Calculated properties

Task: estimate the r2SCAN result for KCoS$_2$ [I$\bar{4}$m2].
Answer: magnetic moment per atom 0.00 μ_B/atom

Q: What does PBE+U give for Cs$_2$TlMnCl$_6$ [R$\bar{3}$m]?
A: The magnetic moment per atom is 0.00 μ_B/atom.

Task: estimate the r2SCAN result for MnCo$_2$Ga$_5$ [P4$_2$/mmc].
Answer: magnetic moment per atom 0.82 μ_B/atom

Task: estimate the r2SCAN result for YTaO4 [I41/amd].
Answer: magnetic moment per atom 0.00 μ_B/atom